DFT results

crystal; space group; theory; computed electronic band gap [eV]
La2AlO3N; I4mm, no. 107; HSE06; 2.20
Sr2BeSbAs; I4122, no. 98; HSE06; 0.52